Simulation summary

| formula | space group | method | bulk modulus [GPa] |
|---|---|---|---|
| elpasolite Rb2NaGaF6 | - | r²SCAN | 49 |
| NaSiBO4 | Pca21 | r²SCAN | 87 |
| KVO3·H2O | Pna21 | r²SCAN | 32 |
| Sm2Zr2O5SeS | P4/nmm | r²SCAN | 128 |